Calculated properties

Calculations on a complex of the O interstitial and Te at a substitutional site (O_{i}–Te_{Si}) in c-Si (charge +1, spin 1/2, about Cs symmetry, nucleus: Si with 4 Si at 2.35 to 2.36 Å, 5.78 Å from the atom with the most spin, mean of 2 alike) with PBEsol on HSE06 geometries (remark: probably depends on the cell's size) yield a local spin population from Voronoi analysis of 0.006 electrons. With HSE06, we obtain for the Ir interstitial (Ir_{i}) in 4H-SiC (4H polytype, charge +2, spin 1/2, about Cs symmetry, nucleus: Si with 4 C at 1.76 to 2.04 Å and 1 Ir at 2.18 Å, 2.18 Å from the atom with the most spin) (remark: this charge is never the stable one; sensitive to the k-mesh) a local spin population from Voronoi analysis of 0.031 electrons, a spin-up minus spin-down s occupation in the atom's PAW sphere of 0.001 electrons, a site-projected net spin of p character (PAW sphere) of 0.018 electrons and an integrated d spin density inside the atomic PAW sphere of -0.001 electrons. Calculations on a complex of an O monovacancy and F on the O site (V_{O}–F_{O}) in cubic Y2O3 (charge 0, spin 1/2, about C1 symmetry, nucleus: Y with 6 O at 2.26 to 2.34 Å, 3.75 Å from the atom with the most spin) with PBEsol on HSE06 geometries yield a local spin population from Voronoi analysis of 0.082 electrons. Calculations on a complex of Si on the Hf site and Sc on the Hf site (Si_{Hf}–Sc_{Hf}) in ferroelectric orthorhombic HfO2 (charge -2, spin 1/2, about C1 symmetry, nucleus: O with 1 Si at 1.68 Å and 2 Hf at 2.17 to 2.22 Å, 1.68 Å from the atom with the most spin) with r2SCAN on HSE06 geometries (remark: the electron may be partly the host's own) yield a local spin population from Voronoi analysis of 0.065 electrons. With DD-PBE0 on HSE06 geometries, we obtain for Ta on Zr's site next to Y on Zr's site in monoclinic ZrO2 (P21/c) (charge -1, spin 1/2, about C1 symmetry, nucleus: Zr with 7 O at 2.01 to 2.31 Å, 3.93 Å from the atom with the most spin) a local spin population from Voronoi analysis of 0.026 electrons. With DD-PBE0 on HSE06 geometries, we obtain for a complex of La on the Hf site and F on the O site (La_{Hf}–F_{O}) in ordered Hf0.5Zr0.5O2 (Pc, No. 7) (polar orthorhombic phase, Hf and Zr in alternate (001) planes, charge +1, spin 1/2, on the O site with 1 Hf and 2 Zr at a mean 2.11 Å, about C1 symmetry, nucleus: Hf with 7 O at 2.02 to 2.27 Å, 2.1 Å from the atom with the most spin) (remark: a lower, rearranged state exists) a local spin population from Voronoi analysis of -0.012 electrons. With PBEsol on HSE06 geometries, we obtain for Sc on the Sn site (Sc_{Sn}) in cassiterite (SnO2) (charge 0, spin 1/2, about Cs symmetry, nucleus: Sn with 6 O at 2.00 to 2.16 Å, 2.16 Å from the atom with the most spin) a local spin population from Voronoi analysis of -0.005 electrons. Calculations on Os on the Si site (Os_{Si}) in beta-Si3N4 (charge -1, spin 1/2, about Cs symmetry, nucleus: Os with 5 N at 1.89 to 2.46 Å, part of the defect and with the most spin) with r2SCAN on HSE06 geometries yield a local spin population from Voronoi analysis of 0.630 electrons. Calculations on Cd on Ga's site next to Zn on Ga's site in zinc-blende GaP (F-43m) (charge -1, spin 1/2, about Cs symmetry, nucleus: P with 3 Ga at 2.33 to 2.35 Å and 1 Cd at 2.51 Å, 4.07 Å from the atom with the most spin) with DD-PBE0 on HSE06 geometries yield a local spin population from Voronoi analysis of 0.082 electrons. With HSE06, we obtain for a complex of a Ga monovacancy and Si on the Ga site (V_{Ga}–Si_{Ga}) in cubic GaAs (charge -1, spin 1/2, about C1 symmetry, nucleus: Si with 4 As at 2.35 to 2.41 Å, part of the defect, 4.67 Å from the atom with the most spin) a local spin population from Voronoi analysis of -0.001 electrons and a site-projected net spin of p character (PAW sphere) of -0.001 electrons. With DD-PBE0 on HSE06 geometries, we obtain for Hf on Si's site next to P on Si's site in α-quartz SiO2 (P3221) (charge 0, spin 1/2, about C1 symmetry, nucleus: Si with 4 O at 1.60 to 1.63 Å, 3.14 Å from the atom with the most spin) (remark: this charge is never the stable one) a local spin population from Voronoi analysis of 0.008 electrons. With HSE06, we obtain for a complex of a Hf monovacancy and a Si-on-Hf antisite (V_{Hf}–Si_{Hf}) in zircon-type HfSiO4 (charge -1, spin 1/2, about C1 symmetry, nucleus: Si with 4 O at 1.62 to 1.63 Å, 3.49 Å from the atom with the most spin) a local spin population from Voronoi analysis of 0.000 electrons.